Simulation summary

## In2SeS2 [Cm]
HSE06 results
calculated direct gap E_g^dir: 1.09 eV
calculated E_g (with SOC): 0.80 eV

## Ba2La5As3S4 [I4/mmm, tetragonal]
r²SCAN results
D_calc: 5.35 g/cm3
decomposition energy (negative if stable): 38 meV/atom
cohesive energy (E_coh): 5.31 eV atom⁻¹
N(E_F): 0.29 per eV per atom

## TiTaFeCoAs2 [P21/m, monoclinic]
r²SCAN results
V/N: 13.9 Å^3/atom

## Ag2AuTaTe4 [P-42m]
r2SCAN+rVV10 results
calculated direct gap E_g^dir: 1.68 eV

## MnFe2Si3 (010) [Cmmm, orthorhombic]
r²SCAN results
specific surface energy: 1.65 J/m²

## Li3B13N13 (201) [Pm, monoclinic]
r2SCAN+rVV10 results
specific surface energy: 0.37 J/m²

## CdAl2SnAs4 [I-4, tetragonal]
r²SCAN results
bulk elastic modulus: 65 GPa

## Na2Al2Si2Te2Se5S [P-1]
HSE06 results
calculated band-gap energy: 2.32 eV

## PtGe3O8 [P-421m], (101) surface
r²SCAN results
specific surface energy: 1.57 J/m²

## Li4Tm3Sb2 [P-62m, hexagonal]
r²SCAN results
D_calc: 5.55 g/cm3
decomposition energy (negative if stable): 366 meV/atom

## MgHgSn2As4 [I-4]
HSE06 results
calculated band-gap energy: 0.46 eV

## CoOs3Si4 [Im-3m], (110) surface
r²SCAN results
specific surface energy: 1.40 J/m²

## MnN (manganese mononitride) [F-43m, cubic], (111)-oriented surface
r²SCAN results
specific surface energy: 1.23 J/m²

## BaGa(BO3)F2 [P63/m]
r²SCAN results
electronic dielectric permittivity ε_el (r2SCAN meta-GGA): 2.83

## SrHf(BO3)2 [R-3, rhombohedral]
r2SCAN+rVV10 results
bulk elastic modulus: 117 GPa

## In2Ti3N4 [P-3m1, trigonal]
LDA results
bulk elastic modulus: 156 GPa

## Ir2CuGa3 [C2, monoclinic]
r²SCAN results
bulk elastic modulus: 196 GPa

## Nd7B8C8TeSeS3 [P1, triclinic]
r2SCAN+rVV10 results
ΔE_f: -1.01 eV atom⁻¹

## Ba8MgSc3Nb4O24 [Pm-3m, cubic]
r²SCAN results
D_calc: 5.99 g/cm3
decomposition energy (negative if stable): 20 meV/atom
cohesive energy (E_coh): 6.40 eV atom⁻¹
N(E_F): 0.30 per eV per atom

## (CO2)2(SO3) [C2, monoclinic]
HSE06 results
calculated band-gap energy: 6.12 eV

## H4Si3O4 [P21]
r2SCAN+rVV10 results
ΔE_f: -1.63 eV atom⁻¹

## Cs2Cd2O3 [P21/c, monoclinic]
SCAN results
calculated band-gap energy: 1.13 eV

## YBiAsI3 [P3], interstitial H
r2SCAN+rVV10, against HSE06's band edges results
donor CTL below the CB minimum: 1.19 eV
acceptor energy level E_A measured from the top of the valence band: 0.17 eV
depth of the defect's deepest level from the nearer band edge: 0.17 eV
E_f(H_i⁺, E_F = E_VBM): 1.01 eV

## MgIn6Ti(BO3)8 [R-3, rhombohedral]
r²SCAN results
ΔE_f: -2.43 eV atom⁻¹